Simulation summary

HISS predicts that CuAl2-type Ta2Ni (space group I4/mcm) has a near-Fermi-level density of states (DOS, window half-width ≈ 0.4 eV) of 0.637 states/eV per atom.
optB86b-vdW predicts that the point defect Si_Cr in alpha-TiCr₂ (1 of 16 replaced) has a near-Fermi-level density of states (DOS, window half-width ≈ 0.4 eV) of 0.859 states/eV per atom.
DFT (r2SCAN) gives the point defect v_O⁰ (next to 1 Mn, 1 Sb and 1 Sn) in orthorhombic MnSnSb₂O₈ (space group Cmmm, No. 65) (simulation box of 24 atoms) (remark: not the ground state) a near-Fermi-level density of states (DOS, window half-width ≈ 0.4 eV) of 0.126 states/eV per atom, a spin polarization near E_F of 52.86 %, a net μ_spin per cell of 9.687 μ_B and a largest local magnetic moment (spin contribution) of 4.189 μ_B.
HSE12s gives the point defect Inᵢ⁰ in trigonal InBi₄Se₇ (space group P3̄m1, No. 164) (simulation box of 36 atoms) a near-Fermi-level density of states (DOS, window half-width ≈ 0.4 eV) of 0.238 states/eV per atom.
DFT (r2SCAN) predicts that the point defect Nb_Ti⁰ in trigonal Ba₃NbTi₂O₉ (space group P3̄m1, No. 164) (simulation box of 30 atoms) has a near-Fermi-level density of states (DOS, window half-width ≈ 0.4 eV) of 0.223 states/eV per atom.
r2SCAN+D3(BJ)-ATM predicts that the point defect Si_Pt⁰ (next to 4 Si) in triclinic Sc₃Pt₇Si₄ (space group P1̄, No. 2) (simulation box of 28 atoms) has a near-Fermi-level density of states (DOS, window half-width ≈ 0.4 eV) of 0.417 states/eV per atom.
HSEsol predicts that the point defect v_Mo⁰ (site 2 of 4) in triclinic TaWMo₄P₆ (space group P1, No. 1) (simulation box of 36 atoms) has a near-Fermi-level density of states (DOS, window half-width ≈ 0.4 eV) of 0.310 states/eV per atom.
DFT (r2SCAN) gives Co substituting for Pd in Y3Pd2Sn3 (space group P31m) (1 in 6) a near-Fermi-level density of states (DOS, window half-width ≈ 0.4 eV) of 0.476 states/eV per atom.